First-principles data

crystal & space group & system & method & remark & result \\
\hline
MgGa₂SiN₄ & I4̄2m, no. 121 & (102) surface & r²SCAN & - & valence band maximum below the vacuum level 5.28 eV \\
AgCuS & Cmcm & - & HSE06 with spin-orbit coupling where it matters, at 300 K & - & density of states effective mass of holes calculated with the HSE06 hybrid functional 0.73 m0 \\
GeVO(PO₄) & P1̄, no. 2 & - & HSE & the magnetic order is undecided & largest atom-resolved magnetic moment 1.54 Bohr magnetons; saturation magnetisation μ_0M_s 0.00 T; FM stabilisation energy against the most favourable competing order -1 meV per magnetic atom \\
Zr₆O₂N & Pnnm, no. 58 & sulfur interstitial (Sᵢ) & r²SCAN & with one O atom pushed out of its site & effective volume of one added sulfur atom 20.1 Å3 \\
BaRuGa₃ & Pm3̄m, no. 221 & (100) surface & GGA-PBEsol & - & E_surf 1.03 J/m2 \\
Mg₄TiN₄ & Cmcm, no. 63 & - & r²SCAN & - & r2SCAN electronic dielectric constant 5.21 \\
Sc₆MnRu₅ & Immm, no. 71 & (011) surface & r²SCAN & on (011), next to Sc & dissociation barrier of adsorbed H₂O (r2SCAN) 0.14 eV; H₂O dissociation TS energy (r2SCAN) -0.78 eV \\
Sc₂RuTl & P4/mmm, no. 123 & - & r²SCAN & - & surface energy of the most stable facet and termination 0.92 J/m2; Φ (lowest-energy face, lowest-energy termination) 3.85 eV \\